Computed values

Task: estimate the PBE+D3 result for the (0001) face of ordered Sn0.5Ge0.5 (R-3m, no. 166) (7.1 Å film, hydrogen-capped).
Answer: calculated band gap 0.15 eV

Q: What does PBE+D3(BJ) give for a substitutional Pb impurity at the Al site in alpha-sodium aluminate (under +1.2% of biaxial strain in the (0001) plane (on the ordered crystal's own axes), 1 in 7)?
A: The net spin moment of the cell is 0.926 μB and the largest spin moment on one atom is 0.241 μB.

Task: estimate the r2SCAN+D4 result for a neutral Ag vacancy in LaAgO2 (P63/mmc) (32-atom cell) (remark: doubtful: the moment doesn't fit the electron count, so bands are partly filled on this k-mesh).
Answer: net spin moment of the cell 0.849 μB and largest spin moment on one atom 0.111 μB

Task: estimate the PBEsol result for the (100) face of NiPtGe (I-4m2, no. 119) (3.9 Å film) (remark: doubtful: it includes the strain energy of another functional's geometry).
Answer: surface energy 1.70 J/m²

Task: estimate the PBE+D3(BJ) result for a neutral Se monovacancy (next to 3 Ta) in SnTaSe4 (P-3m1, no. 164) (24-atom cell, from the pure elements).
Answer: formation energy 2.63 eV

Task: estimate the r2SCAN result for VNbTa2O10 (Pm, no. 6) (remark: doubtful: it includes the strain energy of another functional's geometry).
Answer: energy of mixing from TaNbO5 and TaVO5 in the P2/m structure 2.044 meV/atom

Q: What does PBEsol give for Hf4CN (Cmmm, no. 65)?
A: The density of states within about 0.2 eV of the Fermi level is 0.463 states/eV per atom.

Q: What does WC give for the (100) face of B27 titanium monosilicide (9.7 Å film)?
A: The calculated band gap is 0.00 eV.
In experiments on bulk TiSi (Pnma), the band gap is 0 eV (metallic, no gap).

Q: What does PBE give for the (110) surface of α-Sn (Fd-3m) (6.9 Å film, hydrogen-capped)?
A: The ionization energy is 4.62 eV.

Q: What does vdW-DF-cx give for B20 nickel monosilicide (P2_13, no. 198)?
A: The density of states within about 0.2 eV of the Fermi level is 0.341 states/eV per atom.

Task: estimate the revPBE result for the (010) face of AuLa (Cmcm, no. 63) (11.4 Å film).
Answer: work function 1.78 eV

Q: What does PET-OMat-S (machine-learned potential) give for ordered Ga0.8Al0.2P (R3m, no. 160)?
A: The bulk modulus is 76 GPa.

Q: What does SevenNet-l3i5 (machine-learned potential) give for a neutral Te monovacancy (next to 6 Ge) in ScGe2SbTe5 (P3m1, no. 156) (36-atom cell, from the pure elements) (remark: doubtful: it includes the strain energy of another functional's geometry)?
A: The formation energy is 1.89 eV.

Task: estimate the PBEsol result for the (100) face of C11b niobium disilicide (I4/mmm, no. 139) (8.2 Å film).
Answer: density of states within about 0.2 eV of the Fermi level 0.534 states/eV per atom

Q: What does MS2 give for the (001) face of pyrite-type silicon diphosphide (5.7 Å film) (remark: doubtful: it includes the strain energy of another functional's geometry)?
A: The surface energy is 0.57 J/m².

Q: What does r2SCAN give for GeSi3C3Sn (Pmm2, no. 25)?
A: The density of states within about 0.4 eV of the Fermi level is 0.082 states/eV per atom.